DFT results

Calculations on scandium orthoaluminate (R32) (-1% uniaxial strain along [0001]) with vdW-DF yield a mean electron effective mass of 1.98 m_e.

With GGA-PBEsol, we obtain for CuAl2O4 (Fd-3m) (on the lattice of CuGa2O4) a bulk modulus of 131 GPa.

With r²SCAN, we obtain for yttrium lithium silicide (YLiSi) (P-62m) (on the lattice of YAgSi) a theoretical band gap of 0.00 eV.

Calculations on silver bismuth vanadium oxide (AgBiV4O12) (P-1) (+3% uniaxial strain along [010], other dimensions held) with GGA-PBE yield a theoretical smallest direct gap of 1.569 eV.

With MACE-MPA-0 (machine-learned potential), we obtain for MnFe2Pt2Co7 (Pmm2) (+3% shear strain between [100] and [010]) an energy relative to the unstrained cell of 3.873 meV/atom and a shear stress of 3.383 GPa.

With PBEsol+D3(BJ), we obtain for a sheet of As (remark: doubtful: it relaxed to a cell whose proportions differ from the given one's by over 8%) a work function of 3.93 eV.

With GGA-PBE, we obtain for FePtNi2 intermetallic (P-3m1) a volume of 12.6 Å³/atom.

Calculations on Mo6Co7 intermetallic (R-3m) (+0.8% biaxial strain in the (0001) plane) with GGA-PBEsol yield a density of states within about 0.4 eV of the Fermi level of 1.187 states/eV per atom, a spin polarisation near the Fermi level of -5.52 %, a largest spin moment on one atom of 1.025 μB, an energy relative to the unstrained cell of 2.619 meV/atom and a mean in-plane stress, positive in tension of 4.534 GPa.

Calculations on Ti2WAl9 intermetallic (P4/mmm) with EAM (force field) yield an elastic constant C44 of 35.31 GPa.

With GGA-PBEsol, we obtain for gallium aluminum arsenide (Ga2AlAs3) (I-4m2) a bulk modulus of 70 GPa.

Calculations on YH2F (P4/mmm) with PET-MAD-S 1.6 (machine-learned potential) yield a lowest optical phonon at the zone centre (negative if imaginary) of -29.46 cm⁻¹.

With SevenNet-0 (machine-learned potential), we obtain for KCrAs2S7 (C2) (+2.4% biaxial strain in the (001) plane) a volume of 27.8 Å³/atom.